First-principles data

r2SCAN+SOC gives W3Se2S4 (P3m1, no. 156) (remark: The undoped crystal's own electrons and holes change the coefficient by 10 μV/K or more up to 10¹⁹ per cm³ at 900 K, and the second set's often at heavier doping and lower temperature too. Those values hang on the gap, and on giving electrons and holes the same relaxation time. r2SCAN usually makes a gap too narrow. HSE06 gives these bands a gap of 1.06 eV) a 600 K conductivity-to-relaxation-time ratio (undoped) of 0.0029 ×10¹⁸ per Ω m s and a 900 K conductivity-to-relaxation-time ratio (undoped) of 0.063 ×10¹⁸ per Ω m s.
r2SCAN meta-GGA predicts that Al2CS (P-4m2, no. 115) (evaluated at temperature T = 600 K) has a percentage ratio of third-order to harmonic forces under classical thermal sampling of 21, a 4ph percentage of the scattering rate of heat-carrying modes of 10 and a tunnelling contribution as a percentage of thermal conductivity of 0.00.
r2SCAN meta-GGA gives CaSc2TiO6 (R3, no. 146) a powder SHG coefficient of 2.62 pm/V, a max. d_SHG (all polarizations parallel) of 3.92 pm/V and a Miller's rule coefficient Δ of 0.061 pm/V.
r2SCAN+SOC gives holes in the valence band of BaPd (Cmcm, no. 63) (remark: The undoped crystal's own electrons and holes change the coefficient by 10 μV/K or more up to 10²⁰ per cm³ at 300 K, up to 10²¹ at 600 K and up to 10²¹ at 900 K, and the second set's often at heavier doping and lower temperature too. Those values hang on the overlap, and on giving electrons and holes the same relaxation time) a thermoelectric power (TEP) at 900 K with doping of 1e+18 per cubic centimetre of 6 μV K⁻¹, a thermoelectric power (TEP) at 900 K with doping of 1e+19 per cubic centimetre of 7 μV K⁻¹, a thermoelectric power (TEP) at 900 K with doping of 1e+20 per cubic centimetre of 17 μV K⁻¹ and a thermoelectric power (TEP) at 900 K with doping of 1e+21 per cubic centimetre of 60 μV K⁻¹.